Calculated properties

DFT-PBEsol run on Al5Ru8Ti3 (I4mm), v_Al (q = 0) (site 5 of 5), periodic cell with 32 atoms finished: D(E) averaged from about 0.4 eV below to about 0.4 eV above E_F = 0.789 states/eV per atom